Computed values

Mo₂CGe (R3m, rhombohedral); SevenNet-0 (machine-learned potential); elastic constant C44 46.81 GPa; Poisson's ratio (Hill average) 0.373; longitudinal speed of sound in a polycrystal 5.395 km/s; transverse speed of sound in a polycrystal 2.430 km/s; elastic Debye temperature 343.7 K
WSnCu₆SeS₇ (R3m, rhombohedral); PET-MAD-S 1.6 (machine-learned potential); bulk modulus 58 GPa
Cu2PS4 (I-42m), +1.2% biaxial strain in the (001) plane; PBEsol; lowest optical phonon at the zone centre (negative if imaginary) 95.49 cm⁻¹
Li2TlPO4 (I-42m); r2SCAN+D4; lowest optical phonon at the zone centre (negative if imaginary) 51.83 cm⁻¹; mean electronic relative permittivity 3.472; long-wavelength refractive index (mean over directions) 1.863; birefringence (extraordinary less ordinary index) -0.018